Simulation summary

Q: What does rev-vdW-DF2 give for the Ag_Ru defect 2.1 Å beneath the Al/Ru-terminated (110) surface of RuAl (remark: this method missed its lab check on pure metals)?
A: The substitutional energy of Ag at the Ru site (μ_Ag and μ_Ru from the pure solids) is 0.48 eV and the impurity segregation energy, E(this site) − E(same site type 4.2 Å deep) is -0.14 eV.

Q: What does r2SCAN+rVV10 on rescaled rev-vdW-DF2 geometries give for Zr substituting for one Ir atom at a depth of 0.6 Å in Si-terminated IrSi(011) (lattice constants ordered b < a < c, zirconium displaced from the site upon relaxation) (remark: the same calculation in rev-vdW-DF2 missed its lab check on pure metals)?
A: The substitutional energy of Zr at the Ir site (μ_Zr and μ_Ir from the pure solids) is -0.11 eV.

Q: What does rev-vdW-DF2 give for substitutional Pt at a lattice site 1.7 Å below the ferromagnetic Ni(100) surface (remark: this method missed its lab check on pure metals)?
A: The E_f(Pt_Ni) vs. solid Pt and FM bulk Ni is -0.09 eV and the impurity segregation energy, E(this site) − E(same site type 5.2 Å deep) is 0.04 eV.

Q: What does r2SCAN+rVV10 on rescaled rev-vdW-DF2 geometries give for rhodium replacing one titanium atom 1.0 Å below the silicon-terminated (021) face of C49-TiSi₂ (lattice parameters a < c < b) (remark: the same calculation in rev-vdW-DF2 missed its lab check on pure metals; the real surface would probably be partly covered by its own adatoms)?
A: The substitutional energy of Rh at the Ti site (μ_Rh and μ_Ti from the pure solids) is 0.39 eV and the impurity segregation energy, E(this site) − E(same site type 4.5 Å deep) is -1.49 eV.

Q: What does BEEF-vdW on rescaled rev-vdW-DF2 geometries give for substitutional H at a lattice site 4.0 Å below the ferromagnetic Co(0001) surface (H at the side of the vacancy, vacancy formation included) (remark: the same calculation in rev-vdW-DF2 missed its lab check on pure metals)?
A: The E_sub(H_Co), references ½ H₂ gas and FM solid Co is 2.01 eV.

Task: estimate the rev-vdW-DF2 result for Pd in place of one Si atom 1.6 Å below the Ni/Si-terminated NiSi(010) surface (axes b < a < c) (remark: this method missed its lab check on pure metals; a host atom moved far off its site).
Answer: substitutional energy of Pd at the Si site (μ_Pd and μ_Si from the pure solids) 0.76 eV and impurity segregation energy, E(this site) − E(same site type 5.0 Å deep) -0.69 eV

Q: What does r2SCAN+rVV10 on rescaled rev-vdW-DF2 geometries give for Mo in place of one Ta atom 0.6 Å below the N-terminated ε-TaN(10-11) surface (remark: the same calculation in rev-vdW-DF2 missed its lab check on pure metals)?
A: The substitutional energy of Mo at the Ta site (μ_Mo and μ_Ta from the pure solids) is 1.17 eV and the impurity segregation energy, E(this site) − E(same site type 3.7 Å deep) is -0.97 eV.

Q: What does rev-vdW-DF2 give for substitutional Ir replacing one Ti atom at a depth of 0.2 Å beneath the TiN(100) surface (remark: this method missed its lab check on pure metals)?
A: The substitutional energy of Ir at the Ti site (μ_Ir and μ_Ti from the pure solids) is 5.51 eV and the impurity segregation energy, E(this site) − E(same site type 4.2 Å deep) is -1.41 eV.

Q: What does r2SCAN+rVV10 on rescaled rev-vdW-DF2 geometries give for Rh in place of one Ti atom 1.1 Å below the Si/Ti-terminated Ti5Si3(0001) surface (remark: the same calculation in rev-vdW-DF2 missed its lab check on pure metals; the slab may have a lower magnetic state)?
A: The substitutional energy of Rh at the Ti site (μ_Rh and μ_Ti from the pure solids) is -0.22 eV and the impurity segregation energy, E(this site) − E(same site type 3.8 Å deep) is -0.03 eV.

Task: estimate the BEEF-vdW on rescaled rev-vdW-DF2 geometries result for Zr in place of one Ti atom 0.4 Å below the Si/Ti-terminated TiSi(210) surface (axes b < c < a) (remark: the same calculation in rev-vdW-DF2 missed its lab check on pure metals).
Answer: substitutional energy of Zr at the Ti site (μ_Zr and μ_Ti from the pure solids) -0.11 eV and impurity segregation energy, E(this site) − E(same site type 5.1 Å deep) -0.08 eV

Task: estimate the rev-vdW-DF2 result for the δ-Ni₂Si(100) slab in which one Si atom 0.6 Å below the Ni-terminated surface is replaced by Sc (indexed with b < a < c) (remark: this method missed its lab check on pure metals; the clean slab may be magnetic).
Answer: substitutional energy of Sc at the Si site (μ_Sc and μ_Si from the pure solids) 0.61 eV

Task: estimate the r2SCAN+rVV10 on rescaled rev-vdW-DF2 geometries result for sulfur replacing one molybdenum atom 4.6 Å beneath the silicon-terminated (10-11) face of hexagonal MoSi₂ (off-site relaxation of S) (remark: the same calculation in rev-vdW-DF2 missed its lab check on pure metals).
Answer: substitutional formation energy E_f (μ_S from gaseous H₂S minus H₂, μ_Mo from bulk solid Mo) 4.35 eV